## ZnInAlO4 (No. 74), uniaxial [010] strain of -4.5%
PET-OMat-S (machine-learned potential) results
mean atomic volume: 11.3 Å³ per atom

## zirconium carbosulfide MAX phase
LAK results
mean density of states in a window of roughly ±0.2 eV centred on EF: 0.210 states/eV per atom